Simulation summary

RPBE//rev-vdW-DF2 run on the reaction CH2NH* → CHNH* + H* on Ni/Si-terminated NiSi(111) (remark: not checked against measurements) finished: Δ_rE for separately adsorbed species = 0.25 eV
r²SCAN+rVV10 run on layered hexagonal (held flat) GaN with Zn on 4.17% of the cation sites and Ti on 4.17% of the cation sites, stress-free, one quasi-random Ga44Zn2Ti2N48 cell (remark: not checked against measurements) finished: a lattice parameter = 3.310 angstrom, lattice constant c = 4.691 angstrom
ωB97M-V/SMD//B3LYP-D4 run on aqueous reaction Si(NHSiH₃)₂F-NHSiH₃ + HF + HCl (Si–N cleavage, silicon nitride cluster model), associative mechanism, 3 additional explicit waters, preformed etchant complex at 1 mol/L (remark: this method missed its lab check; ωB97M-V's Si-N barriers are far below those from measured etch rates) finished: contribution of the gas-phase electronic energy to Δ‡G at T = 25 °C = 50.1 kJ/mol, ΔΔG‡_solv (continuum model, 25 °C) = 12.3 kJ/mol, ZPE correction to the activation free energy at 25 °C = -11.4 kJ/mol, finite-temperature enthalpy correction to the Gibbs free energy barrier (without ZPVE) at 25 °C = 2.4 kJ/mol, −TΔS‡ at 25 °C = -7.1 kJ/mol
r²SCAN+rVV10 run on 2×1 reconstruction of the clean Ge(001) surface, reaction AsH3(g) → AsH2* + H* (dissociative adsorption; AsH2 goes to the Ga atom and H to the Ge atom) at the two atoms of one dimer (bare Ge and bare Ga), surface supercell of 2.56 nm² (remark: the adsorbed state is at another site) finished: difference in zero-point energy between the transition state and the adsorbed state = -0.11 eV, ΔE_ZPE of adsorption, prior to reaction = 0.06 eV
r²SCAN+rVV10 on rev-vdW-DF2 geometries run on pristine anatase TiO₂(101), ordered monolayer of the thiol C10H5F17S (R-SH → RS* + H*, R = 1H,1H,2H,2H-perfluorodecyl, H* on a surface anion), 2-molecule cell, 2.07 molecules/nm² (remark: not checked against measurements; protons moved, so the layer isn't quite the equation's product) finished: monolayer formation energy per molecule from the uncoated substrate and the vapor (negative values favorable) = -1.69 eV
HSE06 on r²SCAN geometries run on gallium zinc oxide (amorphous, 5 Ga per 1 Zn), Ga atom (neighbours O at 1.85, 1.87, 1.88 and 1.89 Å; nearest metal Ga at 2.89 Å; 3.44 Å from the defect) at an O vacancy (charge +1; the missing O was bonded to 3 Ga; nearest metals Ga at 1.8 Å, Ga at 1.9 Å, Ga at 2.5 Å, Zn at 3.1 Å and Ga at 3.4 Å) (remark: not checked against measurements; a learned potential made the glass; this method's Ga and In couplings were 30 to 70% too small in two measured radicals; the isotropic part lacks core polarization; this form is never the stable one in HSE06) finished: isotropic hyperfine coupling a_iso of gallium-69 = 84.0 MHz, principal value of A(⁶⁹Ga) with the smallest magnitude = 81.0 MHz, intermediate-magnitude principal value of the ⁶⁹Ga hyperfine tensor = 82.0 MHz, largest-magnitude principal value of the ⁶⁹Ga hyperfine tensor = 88.0 MHz
harmonic transition-state theory on RPBE//rev-vdW-DF2 run on the reaction SiCl* → Cl* + Si* on Co(0001) finished: log₁₀ of the forward rate constant k_f (s⁻¹) at 200 °C = 4.7, log₁₀ of the forward rate constant k_f (s⁻¹) at 300 °C = 6.1, log₁₀ of the forward rate constant k_f (s⁻¹) at 400 °C = 7.1, log10 k_b (s⁻¹ per site, unit coverages) at 300 °C = 9.2
DFT-LDA run on tetragonal (P42/nmc) HfO₂:Y with Y at a cation-site fraction of 6.25% and compensating V_O at an O-site fraction of 1.56%, -1% biaxial strain relative to the polar phase's (001) plane, lowest-energy orientation for this phase, one Hf₃₀Y₂O₆₃ SQS cell (remark: not checked against measurements) finished: tr(ε_∞)/3 = 5.15
rev-vdW-DF2 run on fragmentation of adsorbed CH₂CCH₂ into CH₂C and CH₂ adspecies on Si-terminated t-WSi₂(112) (remark: not checked against measurements; the surface itself rearranges) finished: Δ_rE for separately adsorbed species = -0.09 eV
rev-vdW-DF2 run on one substitutional phosphorus atom on the titanium sublattice 2.8 Å beneath the Si/Ti-terminated (131) facet of TiSi₂ in the C54 structure, a < b < c setting, P relaxes off-site (remark: this method missed its lab check on pure metals; metastable, as a structure with a displaced host atom lies lower) finished: ΔE for host + PH₃(g) → host with P in place of one Ti + 3/2 H₂(g) + Ti(s) = 3.00 eV, energy change on moving the impurity to this site from an equivalent site 4.6 Å below the surface = -0.30 eV
scalar-relativistic ωB97M-V run on isolated system of one neutral titanium atom and one neutral arsenic atom, lowest potential curve found, separated-atom asymptote set to zero (remark: not checked against measurements) finished: energy relative to the separated atoms at R = 1.2 Å = 44.45 eV, energy relative to the separated atoms at R = 1.3 Å = 28.66 eV, energy relative to the separated atoms at R = 1.4 Å = 18.08 eV, energy relative to the separated atoms at R = 1.5 Å = 11.16 eV, energy relative to the separated atoms at R = 1.6 Å = 6.329 eV, energy relative to the separated atoms at R = 1.8 Å = 0.875 eV
r²SCAN+rVV10 run on one Cu adatom on free-standing monolayer 1H-MoS₂ with a 21.8° pentagon/heptagon tilt grain boundary (Mo-Mo bonded) (remark: not checked against measurements; leaving the opening costs more) finished: activation energy for penetration of the sheet from the site where it lands = 1.14 eV, energy barrier for passing through the monolayer from its lowest-energy site = 1.14 eV
r²SCAN run on amorphous oxide with a metal composition of In:Ga:Zn = 1:1:4, O atom (bonded to 1 In and 3 Zn; 3.45 Å from the defect) at interstitial H (charge -1; as a hydroxyl; nearest metals Zn at 2.5 Å, Zn at 2.5 Å, Zn at 2.5 Å, Zn at 2.6 Å and Zn at 3.1 Å) (remark: such values missed their lab check; a learned potential made the glass; metals trap two of the electrons, and in HSE06 such forms are almost never as stable as charge +1) finished: ¹⁷O C_Q = 2.62 MHz, electric-field-gradient (EFG) asymmetry η = 0.74
one-shot HSE06 on r²SCAN+rVV10 orbitals and geometries run on vacuum-separated ZrO₂ (111) slab containing 5 cation planes and constructed from the non-centrosymmetric orthorhombic structure (space group Pca2_1), substitutional N (positive side) and F (negative side) on O sites, 1 of each per 46 Å², polar c-axis (remark: not checked against measurements; the k-mesh can miss a band edge) finished: electron affinity E_vac − E_C (bulk E_C, surface with positive bound polarization charge) = 1.99 eV, EA (bulk band edge, negative polar face) = 2.30 eV
r²SCAN run on monoclinic hafnium dioxide (P2₁/c, no. 14), Se(O) defect, charge state +2, at the O site coordinated by 3 Hf at 2.04–2.14 Å finished: O Bader charge averaged over 2 atoms located 2.9 Å from the center of the defect = -1.33 e, Q_O (Bader, single atom at r = 3.0 Å from the defect centre) = -1.35 e, Q_Hf (Bader, single atom at r = 3.2 Å from the defect centre) = 2.61 e, Q_O (Bader, single atom at r = 3.3 Å from the defect centre) = -1.35 e, O Bader charge averaged over 2 atoms located 3.4 Å from the center of the defect = -1.29 e, Q_O (Bader, single atom at r = 3.8 Å from the defect centre) = -1.34 e
LAK ΔSCF on r²SCAN geometries run on amorphous oxide with a metal composition of In:Ga:Zn = 5:1:6, O atom (of a hydroxyl; neighbours Zn at 1.98 Å (which has 3 O), In at 2.21 Å (6 O), In at 2.23 Å (6 O); H at 1.015 Å; 1.01 Å from the defect) at an O vacancy holding two H (charge +2; as one H on metal and a hydroxyl; the missing O was bonded to 1 In, 1 Ga and 1 Zn; nearest metals Zn at 1.7 Å, Ga at 2.0 Å, In at 2.8 Å, Zn at 3.3 Å and Zn at 3.3 Å) (remark: a learned potential made the glass; without the cell's charged background, about 0.2 eV higher per unit of positive charge) finished: O 1s BE shift vs. mean O BE of the defect-free film = 1.57 eV
ωB97M-V/SMD//B3LYP-D4 run on the first transition state in the aqueous cleavage of the B-N bond of B(OH)2-NHB(NH2)2 (a cluster model of boron nitride) by HF, 3 further explicit waters, etchant at 1 mol/L, associative path; at this point: B-F forms finished: Wiberg bond index of the B–N bond to the leaving group = 0.72, charge of the central B in Knizia's intrinsic atomic orbital scheme = 0.92 e, partial charge on the leaving nitrogen from intrinsic atomic orbital analysis = -0.71 e, B-F WBO (bond being formed) = 0.11
rev-vdW-DF2 run on SiClI₃ adsorbed on the Si-terminated (101̄1) surface of hexagonal MoSi₂ (remark: this method missed its lab check on binding energies) finished: G_ads (harmonic), 10 Pa, 200 °C = 0.64 eV, G_ads (harmonic), 10 Pa, 300 °C = 0.91 eV, G_ads (harmonic), 10 Pa, 400 °C = 1.18 eV
r²SCAN+rVV10 run on RhAl/Al₀.₆₇Sc₀.₃₃N/RhAl stack in short circuit ((0001)-oriented wurtzite film, Rh-terminated (001) electrodes), 8 cation planes thick, ordered alloy with zigzag chains of the rarer cation, CsCl-type RhAl strained to fit the film, abrupt single-domain model, planes counted from the interface that the polarization points away from (remark: not checked against measurements; the electrode is strained by up to 5.3%) finished: layer-projected DOS at the Fermi energy, cation layer 7 = 0.019 per eV per cation, layer-projected DOS at the Fermi energy, cation layer 8 = 0.053 per eV per cation
BEEF-vdW on rescaled rev-vdW-DF2 geometries run on O in place of one Ru atom 4.6 Å below the Ru(10-10) surface, O relaxes off the site (remark: the same calculation in rev-vdW-DF2 missed its lab check on pure metals) finished: E_sub (O from H₂O(g) − H₂(g), Ru to Ru(s)) = 3.80 eV
PBE0-D3(BJ)//ωB97X-D3(BJ) run on electron-impact ion-pair formation from gas-phase BHFCl giving BHF⁺ and Cl⁻ (remark: not checked against measurements) finished: reaction threshold energy from thermochemistry at 0 K = 9.84 eV
r²SCAN run on CsCl-type CdSc finished: unit-cell parameter a = 3.522 angstrom; vs measured: a = 3.513 Å (CsCl type, 298 K)
rev-vdW-DF2 run on adlayer of atomic Mo on Mo/N-terminated β-Mo2N(001), A = 1.08 nm² (remark: the surface itself rearranges; at best metastable in rev-vdW-DF2; lies above a mixture of thinner and denser layers in rev-vdW-DF2) finished: work function of the adsorbate-covered surface at 9.3 per nm² = 4.57 eV, average net Bader charge on each adsorbate at 9.3 nm^-2 = 0.13 e
r²SCAN+rVV10//rev-vdW-DF2 run on the reaction COH* → CO* + H* on Al/Co-terminated CoAl(110) (remark: not checked against measurements; the slab's lower magnetic state isn't used) finished: Δ_rE for separately adsorbed species = -1.36 eV
ωB97M-V//ωB97X-D3(BJ) run on exchange reaction AlH(CH₃)₂(g) + SiH₂Cl₂(g) → AlH₂(CH₃)(g) + SiHCl₂CH₃(g) (remark: not checked against measurements) finished: enthalpy change of the reaction at 298 K = -15.5 kJ/mol, ΔG of reaction at 100 °C and 1 bar = -13.9 kJ/mol, ΔG of reaction at 200 °C and 1 bar = -13.9 kJ/mol, ΔG of reaction at 300 °C and 1 bar = -14.0 kJ/mol, ΔG of reaction at 400 °C and 1 bar = -14.2 kJ/mol
PBE0-D3(BJ) run on gas-phase reaction BMe2(hmds) → BMe2 + hmds, hmds: bis(trimethylsilyl)amido (remark: not checked against measurements) finished: BDE_298 = 516.1 kJ/mol, reaction entropy change at 298 K, 1 bar = 235 J/(mol K)
ωB97X-D3(BJ) run on gaseous Si(tBu)F3⁻, doublet, anion of: (tert-butyl)trifluorosilane (remark: the ion is at best metastable) finished: largest ∠F–Si–F = 161 deg
r²SCAN+rVV10 run on coherent epitaxial Ru film on Au(110) finished: ε_∥ relative to fcc (110) at the same atomic volume (+ tensile, − compressive) = 8.8 %
DFT-LDA run on polar orthorhombic (Pca21) Hf0.75Zr0.25O2 with Al on 12.5% of the cation sites and compensating vacancies on 3.12% of the O sites, stress-free, one quasi-random Hf21Zr7Al4O62 cell finished: one third of the trace of the static dielectric tensor at fixed strain = 24.1, static k value along the long a-axis at fixed strain = 19.3, static dielectric tensor component ε_22 at constant strain = 24.6, clamped static relative permittivity along the polar axis c = 28.6
ωB97X-D3(BJ) run on gaseous AlMe(NH2)⁺, singlet, cation of: amido(methyl)aluminium finished: Al–C distance = 1.903 angstrom, Al–N distance = 1.718 angstrom, C–Al–N valence angle = 180 deg
HSE06 on r²SCAN+rVV10 geometries run on rock salt Al0.75Sc0.25N with compensating vacancies on 4.17% of the cation sites and compensating vacancies on 4.17% of the N sites, 0 GPa, Al₃₄Sc₁₂N₄₆ quasirandom supercell, single configuration (remark: this method missed its lab check) finished: theoretical bandgap (counting any defect levels) = 2.65 eV
PBE0-D3(BJ)/SMD//B3LYP-D4 run on reaction of Si(CH₃)₂(NH₂)(NHSiH₃) with H₂O in water to give Si(OH)(CH₃)₂(NH₂) and SiH₃(NH₂), 1 M in pure H2O, no dissociation, no explicit solvent waters (remark: checked against only a few measurements) finished: reaction free energy at 25 °C = -37.7 kJ/mol